DFT results

| crystal | symmetry | system | functional | remark | result |
|---|---|---|---|---|---|
| orthorhombic PtNi₅Si₃ | Amm2, orthorhombic | - | r2SCAN | doubtful: it relaxed to a cell whose proportions differ from the given one's by over 8% | volume 11.8 Å³/atom |
| Cd2SeTe | R3m | -1% biaxial strain in the (0001) plane | PBE | - | lowest optical phonon at the zone centre (negative if imaginary) 30.92 cm⁻¹ |